DFT results

Task: estimate the LAK on r²SCAN geometries result for a Ga atom (bonded to 4 O; 3.41 Å from the defect) at an O vacancy holding two H (charge 0; as two H on metals; the missing O was bonded to 3 In and 1 Ga; nearest metals Ga at 1.9 Å, In at 2.3 Å, In at 2.4 Å, In at 2.8 Å and In at 3.6 Å) in reduced-density amorphous InGaZnO₄ (ρ = 5.53 g cm⁻³) (remark: such values missed their lab check; a learned potential made the glass; includes a lasting rearrangement of the glass).
Answer: ⁷¹Ga C_Q -11.8 MHz